DFT results

Within PET-OMat-S+D3(BJ) (machine-learned potential), Ca₂SrMgSi₂ (Pmc2₁, orthorhombic) (1 + 1 superlattice) is found to have a Debye temperature (elastic) of 351.1 K.